optB88-vdW//rev-vdW-DF2 predicts that the splitting of adsorbed O₂ into 2 adsorbed oxygen atoms on the rhodium (111) surface carrying 3.0 CH₂CHCH₂ species per square nanometer (1.01 nm² cell) (remark: not checked against measurements) has a reaction energy for separately adsorbed reactants and products of -2.52 eV.
HSE06-D3(BJ) on r2SCAN+rVV10 geometries gives an antiparallel bilayer of SnS2 on H-MoTe2 sliding from AbA BaC to AbA CbA stacking (sites lettered from the bottom, anions in capitals, strained to a common lattice) (remark: not checked against measurements) a change in the electrostatic potential step (top vacuum minus bottom vacuum) of 27.5 mV and a switchable out-of-plane polarization P_2D (half the absolute change in dipole per area) of 0.122 pC/m.
r2SCAN+rVV10 gives HI/Si(100)-p(2×2), clean surface with buckled dimers (coverage 0.85 per nm², intact) (remark: at best metastable, as a reacted form is lower in r2SCAN+rVV10) a substrate deformation energy E_def,sub of 0.01 eV, an adsorbate contribution to the deformation energy of 0.00 eV, an adsorbate-slab interaction energy, excluding deformation energies of -0.25 eV, a nonlocal correlation contribution to the adsorption energy (dispersion) of -0.13 eV, a ΔZPE_ads of 0.03 eV and a largest harmonic wavenumber of the adsorbed species of 2176 cm-1.
PBEsol ΔSCF on r2SCAN+rVV10 geometries predicts that a C atom (bonded to H and 2 C; C-C 1.35 to 1.46 Å; the lower in binding energy of 2 such) of gaseous 1-methylcyclopentadiene (MeCpH) (isolated molecule) has a C 1s XPS binding energy on the vacuum scale with single-line experimental calibration of 290.00 eV and a C 1s core-level shift with respect to C bound to 4 H atoms in gaseous CH₄ of -0.84 eV.
r2SCAN+rVV10 predicts that the reaction Hf(NMe2)4 → C8H23HfN4* + H* (by C-H scission; Hf(NMe2)4 = tetrakis(dimethylamido)hafnium) at a full inhibitor layer of aniline (bound by aniline → C6H6N* + ½ H2; 1.9 per nm²), less one molecule per cell, on bare Ru(0001) (1.57 nm² cell) has a d_TS(C–H), reacting atoms of 1.48 Å, a d_TS(H–Ru), reacting atoms of 1.64 Å and a d_TS(C–Ru), reacting atoms of 2.29 Å.
scalar-relativistic PBE0 predicts that an isolated neutral Ti–Cs atom pair (lowest electronic state found, relative to the separate atoms) (remark: not checked against measurements) has an interatomic potential at 1.3 Å of 57.08 eV, an interatomic potential at 1.4 Å of 39.70 eV, an interatomic potential at 1.5 Å of 27.61 eV, an interatomic potential at 1.6 Å of 18.99 eV, an interatomic potential at 1.8 Å of 8.834 eV and an interatomic potential at 2 Å of 3.958 eV.
r2SCAN+rVV10 with HSE06 band edges predicts that a gold interstitial (Auᵢ) in 2H-tungsten(IV) selenide (remark: a lower state may be missing; a charge may not be stable) has a zero-phonon line energy E_ZPL for capture of a hole by the defect with charge 0 of 1.07 eV, a Franck–Condon shift for hole capture at charge 0 of 0.16 eV and an emission bandwidth at 300 K for hole capture by a center of charge 0 of 0.21 eV.
r²SCAN predicts that an O atom (bonded to 2 In and 1 Ga; 2.94 Å from the defect) at interstitial H (charge +1; as a hydroxyl; nearest metals In at 2.5 Å, Ga at 2.5 Å, In at 2.6 Å, Ga at 3.0 Å and Ga at 3.0 Å) in amorphous mixed oxide of indium, gallium and zinc in the atomic proportions 1:2:1 (remark: not checked against measurements; a learned potential made the glass; includes a lasting rearrangement of the glass; without the cell's charged background, about 0.2 eV higher per unit of positive charge; with the core hole its sign may differ) has an initial-state oxygen 1s core-electron binding energy minus its mean value in the film without defects of -0.39 eV and a change in the atom's initial-state O 1s binding energy on introducing the defect of -0.07 eV.
r2SCAN on HSE06 geometries predicts that the magnesium-fluorine pair (Mg(Si)–Fᵢ) in α-quartz silicon(IV) oxide (charge -2, spin 1/2, about C1 symmetry, nucleus: Si with 4 O at 1.64 to 1.69 Å and 1 F at 1.77 Å, 1.67 Å from the atom with the most spin) (remark: the isotropic part lacks core polarization) has a ²⁹Si isotropic hyperfine coupling constant of 35.8 MHz and an axial component b of the ²⁹Si hyperfine tensor (A∥ = a + 2b) of -0.77 MHz.
RPBE predicts that a dangling bond on an N atom bonded to three Ga, near Si₃N₄/polar-GaN interfaces (0.9 Å into the GaN from interface 2, the N face, (000-1), of GaN against Si3N4, total charge 0, reaction: N• + H2 → N-H + H) (remark: one path at one site in one model; the released atom ends up bonded, not free; no saddle lies above both ends; not checked against measurements) has an E_a,rev of 1.05 eV.
LAK on r2SCAN geometries gives an H atom (neighbours In at 1.86 Å (which has 5 O), In at 2.00 Å (5 O); nearest O at 2.58 and 2.60 Å) at interstitial H (charge -1; as H on metal; nearest metals In at 1.9 Å, In at 2.0 Å, Ga at 2.6 Å, Ga at 3.1 Å and In at 3.1 Å) in amorphous In-Ga-Zn oxide (In:Ga:Zn = 2:2:1) (remark: such values missed their lab check, which had only other elements; a learned potential made the glass; usually not the lowest form at this charge) a ²H QCC (C_Q) of 0.066 MHz and a η_Q of 0.07.
r²SCAN gives the Σ49 (9-14)[11-2] symmetric tilt grain boundary in bcc W a minimum W-W internuclear distance of 2.54 Å.
harmonic transition-state theory on r2SCAN+rVV10//rev-vdW-DF2 gives SiF₃_ad → SiF₂_ad + F_ad on PtSi (011) (Si-terminated, axes b < a < c) (remark: the same calculation in rev-vdW-DF2 missed its lab check on barriers) a decadic logarithm of the forward rate coefficient in s⁻¹ at 200 °C of 4.9, a decadic logarithm of the forward rate coefficient in s⁻¹ at 300 °C of 6.3, a decadic logarithm of the forward rate coefficient in s⁻¹ at 400 °C of 7.2 and a log10 of the site-normalized backward rate constant in s⁻¹ at unit coverages, 300 °C of 5.5.
PBEsol on HSE06 geometries gives the vacancy-fluorine pair (V(Ga)–Fᵢ) in gallium mononitride (GaN) (charge -1, spin 1/2, about C1 symmetry, nucleus: F with 1 N at 1.44 Å, part of the defect, 2.51 Å from the atom with the most spin) a site spin magnetisation (Voronoi-cell integration) of 0.032 electrons.
r2SCAN+rVV10 predicts that SiH2Cl2 adsorbed on bare Ti(0001) (coverage 0.84 per nm², reacted: split into SiH (on Ti), H (on Ti) and 2 × Cl (on Ti), 1 Si-H and 2 Si-Cl bonds opened) (remark: the slab's magnetism is unchecked; the slab's magnetism is probably much exaggerated) has an adsorbate-induced work function change of 0.22 eV and a modulus of the adsorbate's Hirshfeld-projected spin magnetic moment of 0.18 μB.
B3LYP-D4/C-PCM predicts that the first intermediate in the aqueous cleavage of the Ti-O bond of Ti(OH)3-OTi(OH)3 (a cluster model of TiO2) by two HF (3 further explicit waters, etchant at 1 mol/L, its parts already together, a path on which the metal first binds the new group; at this point: with the bond whole and a new group other than water on the metal) has a d(Ti–O) for the bond to the leaving group of 1.832 Å, a length of the new Ti-F bond of 2.323 Å and an angle between the newly bound group and the leaving group at the reaction center of 79 deg.
CCSD(T)//ωB97X-D3(BJ) predicts that the gas-phase dissociative electron attachment e⁻ + SiF3(NHMe) → SiF2(NHMe)⁻ + F (remark: not checked against measurements) has a thermodynamic threshold (T = 0 K) of 5.35 eV.
ωB97M-V without VV10//ωB97X-D3(BJ) predicts that gaseous SiF3(OEt) (name: ethoxytrifluorosilane) (remark: not checked against measurements) has a mean electronic polarisability at zero frequency of 7.60 Å³.
PBEsol ΔSCF on r2SCAN+rVV10 geometries gives an N atom (bonded to 2 C and Zr, and to Ti of the surface; N-C 1.46 Å, N-Zr 2.20 Å, N-surface Ti 2.27 Å) of intact adsorbed ZrCp(NMe2)3 on TiN(100) (clean surface) (coverage 0.86 per nm²) (remark: not checked against measurements) a N 1s BE shift (adsorbate-free surface WF added, ref. N bonded to 2 C and Zr in ZrCp(NMe2)3 gas) of -0.86 eV.
harmonic transition-state theory on optB88-vdW//rev-vdW-DF2 predicts that the ligand dissociation step CpAl(N(CH₃)₂) → Al(N(CH₃)₂) + Cp on NiAl(110) (Al/Ni-terminated, all species adsorbed) (remark: the same calculation in rev-vdW-DF2 missed its lab check on barriers; no saddle was found on the path) has a decadic logarithm of the forward rate coefficient in s⁻¹ at 200 °C of 3.5, a decadic logarithm of the forward rate coefficient in s⁻¹ at 300 °C of 5.5, a decadic logarithm of the forward rate coefficient in s⁻¹ at 400 °C of 6.9 and a log10 of the site-normalized backward rate constant in s⁻¹ at unit coverages, 300 °C of 11.4.
r2SCAN-D4/SMD//B3LYP-D4 with 12 explicit outer waters gives the aqueous equilibrium [Ce(H2PO4)(H2O)7]²⁺ + H2O ⇌ [Ce(HPO4)(H2O)8]⁺ + H⁺ (ligand, in any protonation state: phosphate) (remark: the same calculation in ωB97M-V/SMD missed its lab check; the method's mean absolute error on like measurements is 2.6 log units; Ce's f orbital was held fixed, which can move it by several kJ/mol) a dissociation constant (pKa, 25 °C) of 0.0.
r2SCAN+rVV10 predicts that the polar Pca2₁ phase of ZrO₂ with 9.38 cat.% Cd and compensating vacancies on 4.69% of O sites (stress-free, one quasi-random Zr29Cd3O61 cell, uniform polarization reversal through the tetragonal structure) (remark: not checked against measurements; the polar phase is strongly distorted; the tetragonal structure is distorted; the reversed state isn't stable) has an energy barrier to the tetragonal phase of 3.5 meV per formula unit.
ωB97X-D3(BJ) gives gaseous FeCp(OH) (name: (cyclopentadienyl)(hydroxo)iron) a Hirshfeld charge of the iron atom of 0.40 e, a q_Hirshfeld(Cp) of -0.11 e, a hydroxo ligand Hirshfeld charge q(OH) of -0.29 e, a Hirshfeld spin population on the Fe atom of 3.57, a Hirshfeld α − β electron population of the cyclopentadienyl ligand of 0.25 and a Hirshfeld spin population of the OH ligand of 0.18.
GGA-PBEsol predicts that a 5-atom palladium nucleus on the clean monoclinic HfO₂(1̄11) surface (unreacted with the surface) (remark: the same calculation in r2SCAN+rVV10 missed its lab check) has an energy of the heaped or upright form less the flat-lying form of -0.77 eV.
r²SCAN predicts that an O atom (neighbours Ga at 1.78 Å (which has 4 O), Ga at 1.78 Å (4 O); 3.63 Å from the defect) at an O vacancy (charge 0; the missing O was bonded to 3 Ga; nearest metals Ga at 1.3 Å, Ga at 1.7 Å, Ga at 2.4 Å, Ga at 3.3 Å and Ga at 3.7 Å) in non-crystalline Ga₂O₃ (remark: such values missed their lab check; a learned potential made the glass) has a ¹⁷O quadrupolar coupling constant C_Q of -4.64 MHz and a η_Q of 0.83.
HSE gives SnAuNa (Pnma) (r2SCAN structure, axes b < a < c) a mean Fermi velocity v_F of 8.91 ×10⁵ m/s.
dielectric-dependent range-separated hybrid r2SCAN gives Be substituting for Sn in free-standing monolayer 1T-SnS₂ (remark: the same atoms are lower as another defect; such values missed their lab check) a (2+/1+) thermodynamic transition level above the valence band edge of 1.27 eV, a (2+/1+) thermodynamic transition level below the conduction band edge of 2.32 eV, a charge-state transition energy E(+2/+1) on the absolute vacuum scale of -6.76 eV, a (1+/0) thermodynamic transition level above the valence band edge of 1.43 eV, a (1+/0) thermodynamic transition level below the conduction band edge of 2.16 eV and a charge-state transition energy E(+1/0) on the absolute vacuum scale of -6.60 eV.
rev-vdW-DF2 gives the Al(C₂H₅)₂* + CoCl₂* → Al(C₂H₅)₂Cl* + CoCl* step on the (110) surface of CoAl with mixed Al/Co termination (remark: this method missed its lab check; the saddle has no imaginary mode on a rigid slab; close to its periodic image, so may depend on the cell's size; the saddle is only one stage's, and another may be higher; the barrier may be too low, as DFT didn't follow the whole path; DFT didn't follow the whole path) an E_a relative to separately adsorbed reactants of 0.51 eV.
HSE gives a substitutional iron impurity at the magnesium site (Fe(Mg)) in magnesium aluminium oxide spinel (Fd3̄m) (remark: this method missed its lab check) a maximum stable charge state of 1 e and a lower end of the stable charge-state range of -1 e.
scalar-relativistic LDA predicts that an isolated neutral B–As atom pair (lowest electronic state found, relative to the separate atoms) (remark: not checked against measurements) has an interatomic potential at 0.35 Å of 966.4 eV, an interatomic potential at 0.4 Å of 694.1 eV, an interatomic potential at 0.45 Å of 498.2 eV, an interatomic potential at 0.5 Å of 361.0 eV, an interatomic potential at 0.6 Å of 198.6 eV and an interatomic potential at 0.7 Å of 116.4 eV.
r2SCAN ΔSCF on r2SCAN+rVV10 geometries gives a surface Ru atom (bonded to 6 Al and 4 Ru, and to Cl of the adsorbate; 0.2 Å above the adsorbate-free surface's top heavy atom; one of 4 alike) beside intact adsorbed TaCl5 on RuAl(110) (clean surface) (coverage 1.00 per nm²) (remark: its lab check passed, but had no case like this; at best metastable, as a reacted form is lower) a Ru 3d5/2 core-level shift with respect to the substrate line of 0.27 eV, an initial-state contribution to the Ru 3d5/2 core-level shift relative to the substrate peak of 0.38 eV and a final-state relaxation term in BE(Ru 3d5/2) − BE(substrate Ru 3d5/2) of -0.11 eV.
r²SCAN gives an O atom (bonded to 1 In, 2 Ga and 1 Zn; 3.01 Å from the defect) at an O vacancy holding one H (charge -1; as H on metal; the missing O was bonded to 1 In and 3 Zn; nearest metals In at 1.4 Å, Zn at 2.2 Å, Zn at 2.4 Å, Zn at 3.0 Å and In at 3.2 Å) in non-crystalline InGaZnO₄ (remark: not checked against measurements; a learned potential made the glass; metals trap two of the electrons, and in HSE06 such forms are almost never as stable as charge +1; includes a lasting rearrangement of the glass; without the cell's charged background, about 0.2 eV higher per unit of positive charge; with the core hole its sign may differ) an initial-state oxygen 1s core-electron binding energy minus its mean value in the film without defects of 0.32 eV and a change in the atom's initial-state O 1s binding energy on introducing the defect of -0.15 eV.